- NbMo2SSe5 (Cm), 2D slab, 1L: rVV10 cleavage energy 0.49 J/m²
- Zr2Sn3S7Se3 (Cm), 2D slab, N = 2 layers: HSE06+D3 cleavage energy 0.23 J/m²